## Si(111) surface with each topmost Si atom bonded to one Cl atom, etch step (*Si)3SiCl + H2O(g) → (*Si)2SiCl(OH) + *SiH (H2O breaking the Si-Si back bond), 1.15 nm² supercell
r2SCAN+rVV10 results
μ_⊥(products adsorbed) − μ_⊥(initial surface) per cell, positive toward the vacuum: 0.12 e Å